Simulation summary

AuSbO2 (P21/m) by MACE-MPA-0 (machine-learned potential) -> shear modulus (Hill average) 10.73 GPa, Young's modulus (Hill average) 29.41 GPa, highest zone-centre vibration of the computed cell 523.5 cm⁻¹, Poisson's ratio (Hill average) 0.370, longitudinal speed of sound in a polycrystal 2.495 km/s, transverse speed of sound in a polycrystal 1.132 km/s
La6Al3Ga2Ge (C2, monoclinic) by PET-MAD-S 1.6 (machine-learned potential) (remark: doubtful: the cell is unstable against strain in DFT) -> shear modulus (Hill average) 19.80 GPa, Young's modulus (Hill average) 52.55 GPa, Poisson's ratio (Hill average) 0.327, longitudinal speed of sound in a polycrystal 3.726 km/s, transverse speed of sound in a polycrystal 1.890 km/s, elastic Debye temperature 207.4 K